formula	space group	case	theory	remark	result
hexagonal Mg4Zn3(10-11) surface	P63/m	t_film = 7.7 Å	PBEsol	-	electronic density of states near the Fermi level (within about 0.2 eV) 0.365 states/eV per atom
tetragonal Ta4Co5	I4/mmm	-	WC	-	electronic density of states near the Fermi level (within about 0.2 eV) 0.982 states/eV per atom
monoclinic Fe2Co3Ni2	C2/m	-	r2SCAN	-	electronic density of states near the Fermi level (within about 0.2 eV) 0.755 states/eV per atom; DOS spin polarization near EF -63.56 %; maximum atom-resolved spin moment 3.003 μB
Co2NiCu2	I4mm	(110) surface, 3.5 Å film	r2SCAN	-	electronic density of states near the Fermi level (within about 0.2 eV) 0.701 states/eV per atom; DOS spin polarization near EF -54.31 %; maximum atom-resolved spin moment 1.998 μB
FrRbO4	C2/m	(010) surface, 8.5 Å film	r2SCAN	-	electronic density of states near the Fermi level (within about 0.2 eV) 1.936 states/eV per atom
Co7Ni2	P-31m	(11-20) surface, 8.5 Å film	r2SCAN	-	electronic density of states near the Fermi level (within about 0.2 eV) 0.844 states/eV per atom; DOS spin polarization near EF -70.82 %; maximum atom-resolved spin moment 2.068 μB
PtNi2Cu3	Cm	(010) surface, 7.8 Å film	vdW-DF-C09	-	electronic density of states near the Fermi level (within about 0.2 eV) 1.087 states/eV per atom; DOS spin polarization near EF -46.89 %; maximum atom-resolved spin moment 0.580 μB
tetragonal HfTiCu(101) surface	P4/mmm	t_film = 11.7 Å	LDA	-	electronic density of states near the Fermi level (within about 0.2 eV) 0.889 states/eV per atom
tetragonal Sc4CS3(100) surface	I4/mmm	t_film = 10.1 Å	HISS	-	electronic density of states near the Fermi level (within about 0.2 eV) 0.267 states/eV per atom
Ti2WB2	-	(100) film, about 9 Å thick (on the ordered crystal's own axes), with Sc for the outermost Ti	r2SCAN	-	electronic density of states near the Fermi level (within about 0.2 eV) 0.576 states/eV per atom
RuPtP	-	film, in (110) orientation,, thickness t ≈ 8 Å	v2-sregTM	-	electronic density of states near the Fermi level (within about 0.2 eV) 0.510 states/eV per atom
SrMgAg5	-	film, in (100) orientation,, ~7 Å thick, outermost Ag replaced by Li	HSE06	-	electronic density of states near the Fermi level (within about 0.2 eV) 0.419 states/eV per atom
rhombohedral LaAu4AgGa2(11-20) surface	R-3m	t_film = 8.9 Å	r2SCAN	doubtful	electronic density of states near the Fermi level (within about 0.2 eV) 0.416 states/eV per atom
rhombohedral Hf6InN(11-20) surface	R-3	t_film = 8.4 Å	optB88-vdW	-	electronic density of states near the Fermi level (within about 0.2 eV) 0.993 states/eV per atom
CaNbB4	-	film, in (11-20) orientation,, ~8 Å thick, outermost Ca replaced by Sr	optB88-vdW	-	electronic density of states near the Fermi level (within about 0.2 eV) 0.411 states/eV per atom
tetragonal Mn2NiAl3(110) surface	P4/mmm	t_film = 7.8 Å	HSE06	-	electronic density of states near the Fermi level (within about 0.2 eV) 0.339 states/eV per atom; DOS spin polarization near EF -41.04 %; maximum atom-resolved spin moment 4.126 μB
NiCu	I41/amd	(001) surface, 15.7 Å film	AM05	-	electronic density of states near the Fermi level (within about 0.2 eV) 1.401 states/eV per atom; DOS spin polarization near EF -50.03 %; maximum atom-resolved spin moment 0.415 μB
orthorhombic BaSr2RhO5(010) surface	Immm	t_film = 11.9 Å	r2SCAN+D3(BJ)-ATM	-	electronic density of states near the Fermi level (within about 0.2 eV) 0.184 states/eV per atom; DOS spin polarization near EF -87.20 %; maximum atom-resolved spin moment 0.769 μB
tetragonal HfZrCSi(110) surface	P4/mmm	t_film = 5.0 Å	r2SCAN+SOC	-	electronic density of states near the Fermi level (within about 0.2 eV) 0.203 states/eV per atom
MgAuSb	F-43m	(110) surface, 11.4 Å film	r2SCAN+D3(BJ)	-	electronic density of states near the Fermi level (within about 0.2 eV) 0.201 states/eV per atom
trigonal Ni6Cu3Sn2Sb(10-10) surface	P-3m1	t_film = 3.6 Å	HSE06	-	electronic density of states near the Fermi level (within about 0.2 eV) 0.360 states/eV per atom
rhombohedral AgCu8	R-3	-	PBEsol	-	electronic density of states near the Fermi level (within about 0.2 eV) 0.301 states/eV per atom; GH 47.05 GPa; VRH-averaged elastic modulus E 128.6 GPa; second-order elastic constant C11 239.4 GPa; second-order elastic constant C12 125.7 GPa; second-order elastic constant C13 111.8 GPa
tetragonal Ru4Ir4Co	I4/mmm	-	vdW-DF2	-	electronic density of states near the Fermi level (within about 0.2 eV) 0.935 states/eV per atom
Sc2NbZn	P4/mmm	(110) surface, 6.5 Å film	r2SCAN+SOC	-	electronic density of states near the Fermi level (within about 0.2 eV) 0.984 states/eV per atom
cubic TaMo3(110) surface	Fm-3m	t_film = 6.7 Å	r2SCAN	-	electronic density of states near the Fermi level (within about 0.2 eV) 1.024 states/eV per atom
VRh8	-	(100) film, about 8 Å thick ({110} on the underlying cubic axes), with Co for the outermost Rh	PBEsol	doubtful	electronic density of states near the Fermi level (within about 0.2 eV) 1.501 states/eV per atom; DOS spin polarization near EF -32.56 %; maximum atom-resolved spin moment 1.969 μB
Hf3MoRu2	P4/mmm	-	HSE06	-	electronic density of states near the Fermi level (within about 0.2 eV) 0.537 states/eV per atom
tetragonal SrMnRhGe2(100) surface	I-4m2	t_film = 6.2 Å	PBEsol	-	electronic density of states near the Fermi level (within about 0.2 eV) 0.522 states/eV per atom; DOS spin polarization near EF 1.18 %; maximum atom-resolved spin moment 3.251 μB
Mn5Al	Cmmm	-	PBEsol	-	electronic density of states near the Fermi level (within about 0.2 eV) 1.097 states/eV per atom; DOS spin polarization near EF 48.89 %; GH 98.06 GPa; VRH-averaged elastic modulus E 254.9 GPa; maximum atom-resolved spin moment 2.507 μB; polycrystalline Poisson's ratio ν (Hill average) 0.300
Nb6MoCr	I4/mmm	(100) surface, 6.8 Å film	r2SCAN	doubtful: the cells may be in different spin or electronic states, so their differences needn't come from the stated change	electronic density of states near the Fermi level (within about 0.2 eV) 0.873 states/eV per atom
hexagonal CaIn2(11-20) surface	P63/mmc	t_film = 9.7 Å	vdW-DF	-	electronic density of states near the Fermi level (within about 0.2 eV) 0.680 states/eV per atom
tetragonal Ta2WC3	I4/mmm	-	LDA (VWN)	-	electronic density of states near the Fermi level (within about 0.2 eV) 0.380 states/eV per atom